Simulation summary

HSE06 predicts that MoY6O12 (space group R-3) has a volume of 13.4 Å3/atom.

GGA-PBEsol predicts that Ni4La3P4O2 (space group I4/mmm) has an enthalpy of formation of -1.65 eV/atom.

r²SCAN predicts that Sn2Pd5 (space group Ibam) has a volume of 16.8 Å3/atom.

HSE06 gives rock-salt silver monofluoride (space group Fm-3m) a theoretical E_gap of 1.36 eV. Experimentally, it has a band gap of 2.8 eV.